Simulation summary

Q: What does DFT-r2SCAN give for beta-MnNi (-0.8% uniaxial strain parallel to [110])?
A: The mass per unit volume is 7.584 g/cm3, the mean NN distance is 2.524 Å, the shortest Ni–neighbor distance in the first coordination shell is 2.524 Å, the longest Ni bond length in the first coordination shell is 2.533 Å and the average lateral strain is 0.243 %.

Task: estimate the DFT-HSE06 result for ordered CdSe0.5Te0.5 in I-42d (at 0.5 GPa).
Answer: lowest zone-center optical phonon frequency (negative if imaginary) 40.66 cm⁻¹

Q: What does DFT-PBEsol give for ordered Sn0.4Ge0.3Si0.3 in R3m?
A: The atomic volume is 26.4 Å³/atom.

Task: estimate the PET-OMat-S+D3(BJ) (machine-learned potential) result for Cd2Pb2S5Sn in R3m (remark: without LO-TO splitting).
Answer: highest phonon wavenumber at q = 0 (without LO–TO splitting) 270 cm⁻¹

Task: estimate the DFT-HSE06 result for BaBeSnO4 in Cm.
Answer: computed minimum direct band gap 4.505 eV

Task: estimate the DFT-HSE06 result for In2Al2SbAs3 in Cm.
Answer: average electron effective mass 0.08 m_0

Q: What does DFT-r2SCAN give for Ga5IrY in P4/mmm?
A: The mass per unit volume is 8.250 g/cm3, the mean NN distance is 2.667 Å, the a-axis length is 4.315 Å, the lattice parameter c is 6.807 Å and the average nearest-neighbor distance at the 8-coordinate Ir site is 2.539 Å.

Q: What does DFT-PBEsol give for AsGa3PSb in Cm (remark: without LO-TO splitting)?
A: The highest phonon wavenumber at q = 0 (without LO–TO splitting) is 348 cm⁻¹.

Task: estimate the GW (G₀W₀@HSE06) result for BeCN2 in I-4m2.
Answer: computed energy gap 6.68 eV

Task: estimate the MACE-MPA-0+D3(BJ) (machine-learned potential) result for Ca4ClIN2 in P-6m2.
Answer: elastic constant C44 28.64 GPa, Hill-averaged Poisson ratio 0.244, longitudinal sound velocity vl (polycrystalline) 5.409 km/s, speed of sound (shear waves, polycrystal) 3.149 km/s and θD from elastic constants 380.9 K

Q: What does DFT-r2SCAN give for AsCa2Li2P in P-4m2?
A: The atomic volume is 23.6 Å³/atom.

Q: What does PBEsol+DMFT give for C6MoSi5 in P3m1?
A: The largest lasting magnetic moment of any d shell in the paramagnetic regime is 0.160 μB, the largest unscreened (instantaneous) d-shell local moment is 1.751 μB and the mass enhancement m*/m is 1.127.

Task: estimate the r²SCAN+SOC result for CuGa2HfPd in I-4m2.
Answer: density of states N(E) averaged over approximately EF ± 0.2 eV 0.619 states/eV per atom

Task: estimate the mBEEF result for CrH5K2 in P4/mmm.
Answer: net magnetization 0.00 μB per atom

Q: What does DFT-r2SCAN give for ordered SiTe1.5S0.5 in C2?
A: The average electron effective mass is 0.74 m_0.

Q: What does MACE-MPA-0 (machine-learned potential) give for dhcp palladium (-0.8% uniaxial strain parallel to [11-20])?
A: The lowest zone-center optical phonon frequency (negative if imaginary) is 54.26 cm⁻¹.